Simulation summary

crystal; symmetry; method; lattice thermal conductivity along a at 300 K by the Boltzmann equation in r2SCAN [W/(m K)]; lattice thermal conductivity along b at 300 K by the Boltzmann equation in r2SCAN [W/(m K)]; lattice thermal conductivity along c at 300 K by the Boltzmann equation in r2SCAN [W/(m K)]; free path beyond which half of the heat is carried at 300 K by the Boltzmann equation in r2SCAN [nm]; mean lattice thermal conductivity with one isotope of each element at 300 K by the Boltzmann equation in r2SCAN [W/(m K)]; share of the heat-carrying phonons' scattering that is by four-phonon collisions at 300 K by the Boltzmann equation in r2SCAN [%]
ordered Hg₀.₅Zn₀.₅Te; Pna2₁; r²SCAN; 0.84; 0.89; 1.04; 60.7; 0.93; 24.8